Compound & Space group & System & Method & Remark & Result \\
\hline
orthorhombic tungsten(IV) telluride (WTe2) & Pmn2_1 & I_Te defect (site 1 of 4), 6.25% I-doped & GGA-PBE & - & DOS near EF (about ±0.4 eV) 0.279 states/eV per atom \\
cubic In5 Ta3 & Im-3m & - & PW91 & - & DOS near EF (about ±0.4 eV) 0.840 states/eV per atom \\
IrAsI & - & sheet & GGA-PBEsol & doubtful & DOS near EF (about ±0.4 eV) 0.648 states/eV per atom \\
hexagonal Mo1 Ru1 & P-6m2 & Ru_Mo[0] defect, 36-atom supercell & GGA-PBE & - & DOS near EF (about ±0.4 eV) 0.943 states/eV per atom \\
tetragonal Ag3 Mg1 & I4/mmm & Mg_Ag[0] defect (site 1 of 2), 32-atom supercell & PBE+D3(BJ) & - & DOS near EF (about ±0.4 eV) 0.271 states/eV per atom \\
Mn3FeCo4B4 & Amm2 & - & GGA-PBE & - & DOS near EF (about ±0.4 eV) 0.834 states/eV per atom; spin polarization P close to the Fermi level -7.45 %; largest single-site spin moment (m_max) 1.569 Bohr magnetons \\
η2-AlCu & - & - & r²SCAN & - & DOS near EF (about ±0.4 eV) 0.188 states/eV per atom \\
hexagonal Hf3 N8 Zr5 & P-6m2 & Ti_Hf defect (site 2 of 2), 11.1% Ti-doped & LDA & - & DOS near EF (about ±0.4 eV) 0.267 states/eV per atom \\
HfCoNiSi2 & C2/m & neutral Ni vacancy, 30-atom cell & r²SCAN & - & DOS near EF (about ±0.4 eV) 0.544 states/eV per atom \\
Si2CGe & P3m1 & B substituting for C (site 1 of 2), 1 in 8 & LAK & doubtful & DOS near EF (about ±0.4 eV) 0.069 states/eV per atom \\
tetragonal Ni2 Se2 Tl1 & I4/mmm & - & revTPSS & - & DOS near EF (about ±0.4 eV) 0.983 states/eV per atom \\
orthorhombic Ag5 Cu1 Ge2 & Pmm2 & - & LDA+SOC & - & DOS near EF (about ±0.4 eV) 0.265 states/eV per atom \\